Simulation summary

When Os (P63/mmc) (+1% biaxial strain in the (11-20) plane) is calculated with SevenNet-l3i5 (machine-learned potential), the lowest zone-center optical phonon frequency (negative if imaginary) is 112.5 cm^-1.
When Nb2TaSrO6 (Amm2) is calculated with MACE-MPA-0 (machine-learned potential), the lowest zone-center optical phonon frequency (negative if imaginary) is 65.94 cm^-1.
When CeOS (F-43m) is calculated with SevenNet-0 (machine-learned potential), the lowest zone-center optical phonon frequency (negative if imaginary) is 84.95 cm^-1.
We ran DFT (PBE) on Sc3InN4 (C2/m) (at 6 GPa) and found that its lowest zone-center optical phonon frequency (negative if imaginary) is 137.5 cm^-1, its mean clamped-ion dielectric constant is 9.593 and its isotropically averaged refractive index n(λ → ∞) is 3.097.
We ran SevenNet-l3i5 (machine-learned potential) on Zr4S7Se (R3m) and found that its lowest zone-center optical phonon frequency (negative if imaginary) is 50.98 cm^-1.
We ran AM05 on ZrSiS (P4/nmm) and found that its lowest zone-center optical phonon frequency (negative if imaginary) is 134.7 cm^-1.
When ZnCd2CaO4 (Amm2) is calculated with MACE-MPA-0 (machine-learned potential), the lowest zone-center optical phonon frequency (negative if imaginary) is 52.69 cm^-1.
When Ag2La (P6/mmm) is calculated with DFT (r2SCAN), the lowest zone-center optical phonon frequency (negative if imaginary) is 79.05 cm^-1.